1. Ca2IrCuAl4 [No. 38]: r2SCAN hyperbolic bandwidth 0.00 eV, mean interband ε″ (800–2500 nm) 38
2. MnNiPtCu [No. 216]: r2SCAN minimum manganese–nickel bond distance d_min 2.56 Å, minimum manganese–platinum bond distance d_min 2.56 Å, minimum nickel–copper bond distance d_min 2.56 Å
3. Pd8Se [No. 139]: r2SCAN modulus of rigidity (G) 22.2 GPa, Young's modulus of elasticity 63.7 GPa, Poisson ratio 0.44, theoretical density 11.3 g/cm^3, B 171 GPa, universal elastic anisotropy index 8.7
4. ZrAu6Al2 [No. 164]: r2SCAN Vzz at the Zr nucleus -6.12 ×10²¹ V/m², EFG asymmetry (Zr) 0.00, abs(CQ) for Zr 26.0 MHz, highest-frequency Zr NQR line 7.81 MHz, Vzz at the Al nucleus 1.62 ×10²¹ V/m², EFG asymmetry (Al) 0.00
5. Pd8In2As [No. 123]: r2SCAN formation energy from the elements -0.5 eV/atom
6. Y6Ag5Ge [No. 65]: r2SCAN Bader partial charge averaged over Y sites 1.60 e, Bader partial charge averaged over Ag sites -1.53 e, Bader partial charge averaged over Ge sites -1.93 e
7. Ca3Ni4Ga4 [I-43m]: r2SCAN R at λ = 450 nm 48 %, R at λ = 550 nm 50 %, R at λ = 633 nm 51 %, R at λ = 650 nm 50 %
8. Pd5In2Sb [I4/mmm]: r2SCAN R at λ = 450 nm 45 %, R at λ = 550 nm 52 %, R at λ = 633 nm 58 %, R at λ = 650 nm 60 %
9. CaMnF6 [Fm-3m]: r²SCAN+U modulus of rigidity (G) 25.7 GPa, Young's modulus of elasticity 68.1 GPa, Poisson ratio 0.32, theoretical density 2.62 g/cm^3, B 64.5 GPa, universal elastic anisotropy index 7.3; vs measured: CaMnF6 (LiSbF6 type, R-3): density = 3.07 g/cm³ (powder, X-ray density)
10. K2NaYBr6 [P21/c]: r²SCAN+rVV10 distance to the convex hull 7 meV atom⁻¹, E_coh per atom 3.66 eV/atom, theoretical density 3.48 g/cm^3
11. La3Ir2Pd2Sn4 [No. 71]: r2SCAN CIELAB lightness L* 72, colour parameter a* 2, b* (CIELAB color) 2, chroma in the CIE L*a*b* colour space 3
12. Ca4MgGa [C2/c]: r2SCAN theoretical density 2.06 g/cm^3